First-principles data

α-cristobalite SiO2(101) surface with 4.9 single silanols/nm², etch step (*O)GeF3 + H2O(g) → *OH + GeF3(OH)(g) (H2O breaking the last Ge-O back bond; once the site has reacted with 2 HF; Ge in place of the reacting Si atom; the site also has a dative bond to *OH), 1.63 nm² surface cell; transition-state theory on HSE06-D3(BJ)//r2SCAN+rVV10 (remark: r2SCAN+rVV10 missed its lab check on barriers; the products lie above the transition state); log10 of the reaction rate per free site in s⁻¹ from the gas phase at 1 Torr and 250 °C -1.5; log10 of the reaction rate per free site in s⁻¹ from the gas phase at 1 Torr and 600 °C -0.3; common logarithm of the rate coefficient in s⁻¹ for crossing the barrier from the adsorbed state at 25 °C -3.6; common logarithm of the rate coefficient in s⁻¹ for crossing the barrier from the adsorbed state at 250 °C 3.6; common logarithm of the rate coefficient in s⁻¹ for crossing the barrier from the adsorbed state at 600 °C 7.5
HBr-adsorbed a-HfO2 (7.5 HBr/nm², initially bare surface), 1.20 nm² surface cell; HSE06//r2SCAN+rVV10 (remark: a rebuilt layer, which a real surface needn't reach; one patch of a glass that a learned potential made); HOMO level of the slab's upper half relative to vacuum -8.08 eV; lowest unoccupied state in the upper half of the slab, referenced to the vacuum level -3.34 eV
adsorbate-free Ru(0001), surface Ru atom (bonded to 9 Ru, and to O of the adsorbate; level with the adsorbate-free surface's top heavy atom) beside intact adsorbed tBuCOOH, surface coverage 0.99 nm⁻²; r2SCAN ΔSCF on r2SCAN+rVV10 geometries (remark: its lab check passed, but had no case like this); Ru 3d5/2 core-level binding energy relative to EF (calibrated against one experimental peak) 279.87 eV; Ru 3d5/2 relative binding energy (substrate line set to zero) -0.12 eV; ΔBE_initial(Ru 3d5/2) vs. substrate peak -0.07 eV; final-state contribution to the Ru 3d5/2 core-level shift relative to the substrate peak -0.05 eV
isolated Hf⁰–W⁰ atom pair, collision treated classically, repulsive wall only, lowest state found, as a function of relative translational energy; scalar-relativistic PBE0 (remark: not checked against measurements); cross section for momentum transfer at an energy of 100 eV 4.93 Å²; cross section for momentum transfer at an energy of 300 eV 3.39 Å²; cross section for momentum transfer at an energy of 1000 eV 2.08 Å²; cross section for momentum transfer at an energy of 3000 eV 1.24 Å²
monoclinic O2Zr, Si_Zr, overall spin moment 1 μB when the defect charge is +1, 0 μB when it is 0, metastable arrangement when it is +1; r2SCAN (remark: from an extrapolated curve; such values missed their lab check); Franck–Condon relaxation energy in charge state +1 after a vertical transition from charge state 0 1.09 eV; S (q = +1, from the q = 0 geometry) 29
argutite (GeO2), P_O; HSE06 (remark: an unsure finite-size correction; the host's gap may be too narrow; not checked against measurements); (3+/5+) transition level above the valence band 2.02 eV; (3+/5+) transition level below the conduction band 1.79 eV
reduced-density amorphous InGaZnO4 (ρ = 5.24 g cm⁻³), In atom (bonded to 6 O; 3.86 Å from the defect) at an O vacancy (charge +2; the missing O was bonded to 2 In, 1 Ga and 1 Zn; nearest metals Zn at 1.9 Å, Ga at 2.0 Å, In at 2.3 Å, In at 3.1 Å and In at 3.6 Å); HSE06 on r2SCAN geometries (remark: such values missed their lab check, which had only other elements; a learned potential made the glass; includes a lasting rearrangement of the glass); ¹¹⁵In quadrupolar coupling constant C_Q -211 MHz
(La,Si):HfO2, tetragonal P42/nmc, 6.25% La plus 3.12% Si cation-site substitution with compensating vacancies on 1.56% of O sites, no applied stress, one SQS realization with cell contents Hf29La2SiO63; r2SCAN+rVV10 (remark: the tetragonal cell is distorted, and is tetragonal only on average); theoretical density 10.024 g/cm³
wurtzite GaN, Ni_i, minimum-energy geometry along the jump path; PBEsol (remark: a rival form or path lies close; not checked against measurements); relaxation volume in charge state +2 with the Fermi level at the valence band maximum 10.5 Å^3; defect relaxation volume in charge state +2 at EF = E_CBM 21.7 Å^3
clean Si(001)-2×1, reaction PH3(g) → PH2* + H* (dissociative adsorption) at neighbouring atoms of two dimers in one row (bare Ge and bare Ge), 2.36 nm² cell; transition-state theory on rev-vdW-DF2//r2SCAN+rVV10 (remark: r2SCAN+rVV10 missed its lab check on barriers; a higher saddle may lie on the way; the adsorbed state is at another site; the path was followed in a higher electronic state); log10 of the rate coefficient in s⁻¹ for crossing the barrier out of the adsorbed state at 400 °C 5.2; log10 of the rate coefficient in s⁻¹ for crossing the barrier out of the adsorbed state at 600 °C 6.9; log10 of the rate coefficient in s⁻¹ for crossing the barrier out of the adsorbed state at 800 °C 7.9; log10 of the rate coefficient in s⁻¹ for crossing the barrier out of the adsorbed state at 1000 °C 8.7
hydrogen interstitial defect in amorphous In-Ga-Zn oxide of metal composition In:Ga:Zn = 2:1:3, average over 3 sites with 3 Zn around the site; HSE06 (remark: a learned potential made the glass; probably too shallow; leaves out levels buried in the valence band); filled Kohn-Sham level of H relative to the conduction band minimum, charge -1 -1.56 eV
a-In-Ga-O (cation ratio In:Ga = 1:1), Ga atom (bonded to 5 O; 3.74 Å from the defect) at an O vacancy holding one H (charge -1; as H on metal; the missing O was bonded to 3 In and 1 Ga; nearest metals Ga at 1.7 Å, In at 1.8 Å, In at 2.5 Å, Ga at 3.6 Å and Ga at 3.7 Å); LAK on r2SCAN geometries (remark: such values missed their lab check; a learned potential made the glass; metals trap two of the electrons, and in HSE06 such forms are almost never as stable as charge +1); ⁷¹Ga QCC (C_Q) 12.7 MHz